Compound, System, Method, d(Rh–I) of the new bond in the first product [Å], MBO of the newly formed Rh–I bond in product 1, q_Hirshfeld(Rh) in product 1 [e], Newly formed H–O bond distance in product 2 [Å], H–O Mayer bond order in the second product (new bond)
the gas-phase protolysis Rh(C2H4)2(acac) + HI → Rh(C2H4)2I + Hacac, "Hacac: acetylacetone (enol), acac: acetylacetonate", ωB97X-D3(BJ), 2.56, 0.90, 0.33, 1.01, 0.86